DFT results

MACE-MPA-0 (machine-learned potential) gives Al4NP3 (space group P3m1) a volume of 18.2 Å³ per atom.
r2SCAN+D3(BJ) gives ScHBrI (space group R3m) (remark: without LO-TO splitting) a highest zone-center phonon of 929 cm⁻¹.
MACE-MPA-0 (machine-learned potential) gives CdO4Zn3 (space group P-4m2) a lowest optical phonon at the zone centre (negative if imaginary) of 66.21 cm⁻¹.
GGA-PBEsol gives AlAsGa2P2 (space group Cm) a long-wavelength refractive index (mean over directions) of 3.246.
r2SCAN+D4 predicts that BiBr6Na2Tl (space group R3) has an electron effective mass of 1.26 electron masses.
r2SCAN+rVV10 predicts that I-copper tungsten sulfide (space group I-42m) has a formation energy of -0.59 eV per atom.
HSEsol+SOC predicts that Ti3C2N (space group P-3m1) has a calculated band gap of 0.00 eV.
r2SCAN+D3(BJ) gives iodine pentafluoride (space group Cmc21) (remark: without LO-TO splitting) a highest zone-center phonon of 689 cm⁻¹.